| formula | system | theory | remark | difference of the Y 3d binding energy from that of gaseous YF3 (the solid's counted from the Fermi level, and the gas's from the vacuum level) [eV] |
|---|---|---|---|---|
| TiN(111)–orthorhombic Hf₀.₅Zr₀.₅O₂–TiN(111) sandwich structure with its oxygen content raised by 5.6 atoms/nm² | added Y atom (bonded to 7 O at 2.16 to 2.69 Å; 2.9 Å into the orthorhombic Hf0.5Zr0.5O2 from the electrode's outer plane that the polarization points towards) at Y on Hf's site (2.9 Å into the orthorhombic Hf0.5Zr0.5O2 from the electrode's outer plane that the polarization points towards) in a stack | r2SCAN ΔSCF | atoms' shifts narrowly missed their lab check; one small model of the interface; the oxide has a head-to-head domain wall; a final state screened by an electron from the metal, up to 1 eV under the poorly screened one; the oxide's binding energies are probably too high | -8.15 |